AuHS [Aem2, orthorhombic], atomically thin sheet, number of layers: 2; HSE12; electron affinity: 2.4 eV